Compound	Symmetry	System	Functional	Remark	Result
ordered InCl0.75Br0.25	P4/mmm	at 4.5 gigapascals	DFT-PBEsol	doubtful: the gap is so narrow that the bands may be inverted	mh* (harmonic average over directions) 0.075 m0
SnSi2O6	C2	-2% [001] uniaxial strain	rev-vdW-DF2	-	mh* (harmonic average over directions) 2.608 m0; energy relative to the unstrained structure 1.047 meV atom⁻¹; longitudinal stress in uniaxial tension (+) or compression (−) -1.382 GPa